Computed values

* Sr-Y-In compound SrY4In5 (space group No. 123): MACE-MPA-0 (machine-learned potential) formation energy from the elements -0.49 eV/atom
* Yb-Au compound YbAu3 (space group No. 59): MACE-MPA-0 (machine-learned potential) formation energy from the elements -0.69 eV/atom
* 1T-TiTe2 (space group P-3m1), sheet, 1 layer: PET-OMat-S (machine-learned potential) (remark: doubtful: it includes the strain energy of another functional's geometry) formation energy from the elements -0.71 eV/atom
* V-Rh-Pt compound V2RhPt3 (space group No. 25): SG4 (remark: doubtful: it includes the strain energy of another functional's geometry) formation energy from the elements -0.51 eV/atom
* Ta-Nb compound TaNb4 (space group No. 87): HSE06 (remark: doubtful: it includes the strain energy of another functional's geometry) formation energy from the elements 0.00 eV/atom
* Y-Rh-Zn compound YRh2Zn2 (space group No. 127): LDA (remark: doubtful: it includes the strain energy of another functional's geometry) formation energy from the elements -0.55 eV/atom
* Li4Rb4SeSTe2 (space group No. 107): LDA formation energy from the elements -1.26 eV/atom
* vanadium manganese tin silicide (V2MnSn5Si) (space group No. 5): PBEsol formation energy from the elements 0.11 eV/atom
* Bi2S2Se (space group No. 71): rev-vdW-DF2 (remark: doubtful: it includes the strain energy of another functional's geometry) formation energy from the elements -0.37 eV/atom
* rubidium tin trichloride (space group No. 11): rSCAN (remark: doubtful: it includes the strain energy of another functional's geometry) formation energy from the elements -1.59 eV/atom
* Sr2HfPbO6 (space group P21/c): HSE06 formation energy from the elements -2.58 eV/atom
* Ti3TaNb2Hf2C8 (space group No. 1): HSE06 (remark: doubtful: it includes the strain energy of another functional's geometry) formation energy from the elements -0.93 eV/atom
* barium strontium indium iodide (BaSrIn2I6) (space group No. 146): PBEsol formation energy from the elements -1.35 eV/atom
* lithium superoxide (space group No. 61): r²SCAN formation energy from the elements -0.98 eV/atom
* BaGa5 (space group P6/mmm): HSE06 (remark: doubtful: it includes the strain energy of another functional's geometry) formation energy from the elements -0.29 eV/atom
* Co-Ni-Au-Sn compound CoNiAu2Sn8 (space group No. 139): r2SCAN+rVV10 formation energy from the elements -0.05 eV/atom